Calculated properties

compound  symmetry  case  method  remark  result  lab value
intermetallic Fe2CoNi4  Imm2  on the lattice of Fe2PtNi4  PBEsol  -  net spin moment 1.4 Bohr magnetons per atom  -
barium tin telluride BaSn2Te3  P-3m1  P-3m1 order with 17% unlike pairs  WC  doubtful: it includes the strain energy of another functional's geometry  formation energy per atom -0.7 eV/atom  -
Sr5O4Se  C2/m  -  PBEsol  doubtful  m_h* (harmonic average over directions) 0.640 m0  -
WSn4S8Se2  P3m1  -  OFR2  -  calculated band gap E_g 0.0 eV  -
C16H4Cl4N4  P-1  -  HSE06+D3(BJ)  -  conduction-band effective mass 5.43 m0  -
bismuth scandium oxide BiSc3O6  R-3  -  r2SCAN  -  m_h* (harmonic average over directions) 2.334 m0; median energy of optical excitations 7.177 eV  -
intermetallic ZrNi2In3  P6/mmm  -  HSE06  -  calculated band gap E_g 0.0 eV  -
C7H6Cl4N2O2  Cc  -  DSH  -  calculated band gap E_g 5.7 eV  -
HgSiSe  P3m1  at 2 GPa  LDA  -  DOS near E_F (about ±0.2 eV) 0.296 states/eV per atom; Fermi-surface average of v_F 8.577 10⁵ m/s  -
HfS2  P63/mmc  -  HSE12  -  calculated minimum direct energy gap 2.073 eV  -
Ba8Sn3GeP8  P1  -  vdW-DF  doubtful: it includes the strain energy of another functional's geometry  formation energy per atom -1.0 eV/atom  -
BeHg3S2Te2  R3m  -  r2SCAN  -  formation energy per atom -0.3 eV/atom  -
Hf2ZrCrN4  Pmmm  -  r2SCAN  -  atomic volume 11 A^3/atom  -
intermetallic Ti3Co3IrAl  C2221  -  PBEsol  -  DOS near E_F (about ±0.4 eV) 0.809 states/eV per atom; spin polarization near the Fermi level 21.95 %; largest atomic spin magnetic moment 0.949 μB  -
corundum-type divanadium trioxide  R-3c  -  r²SCAN+rVV10  -  DOS near E_F (about ±0.2 eV) 0.519 states/eV per atom; spin polarization near the Fermi level 100 %; largest atomic spin magnetic moment 1.900 μB  ordered moment = 1.2 μB (for V)
C6H2B2Cl2O4  P-1  -  r2SCAN  doubtful  m_h* (harmonic average over directions) 2.034 m0  -
AlB4N3P2  R3m  -  r2SCAN  -  strong-absorption onset (α = 10 μm⁻¹) 4.517 eV; optical reflectivity at a wavelength of 589 nm 21.14 %; n(589 nm) 2.702; extinction coefficient at 589 nm 0.020; n(193 nm) 3.331; extinction coefficient at 193 nm 1.247  -
intermetallic Nb2Cu  P63/mmc  at 5 GPa  r2SCAN  -  DOS near E_F (about ±0.2 eV) 0.834 states/eV per atom  -
C6H2B2Cl2S4  P-1  at 2 GPa  r²SCAN+D3(BJ)  doubtful  m_h* (harmonic average over directions) 2.028 m0  -
WOBr4 (tungsten tetrabromide oxide)  I4  -2.25% biaxial strain in the (001) plane  rev-vdW-DF2  -  calculated minimum direct energy gap 0.935 eV  -
intermetallic Nb7Ru  Im-3m  +3% uniaxial strain along [001]  HSE06  -  DOS near E_F (about ±0.2 eV) 0.898 states/eV per atom; strain energy 9.151 meV per atom; uniaxial stress (+ tensile, − compressive) 6.245 GPa  -
potassium thallium bismuth hydride KTlBiH  P3m1  -  r2SCAN  -  polycrystalline shear modulus in the Voigt-Reuss-Hill approximation 10.66 GPa; modulus of elasticity (Hill average) 26.73 GPa; stiffness matrix element C11 49.37 GPa; stiffness matrix element C12 19.96 GPa; stiffness matrix element C13 9.05 GPa; stiffness matrix element C33 16.70 GPa  -
magnesium bismuth oxide MgBi4O8  P-1  -  MACE-MPA-0 (machine-learned potential)  -  polycrystalline shear modulus in the Voigt-Reuss-Hill approximation 34.83 GPa; modulus of elasticity (Hill average) 90.84 GPa; ν (Hill average) 0.304; speed of sound (longitudinal, polycrystalline) 3.943 km/s; shear sound speed (polycrystalline) 2.092 km/s; Debye temperature derived from elastic moduli 277.1 K  -
intermetallic FeCu  P4/mmm  -  LDA  -  atomic volume 11 A^3/atom  -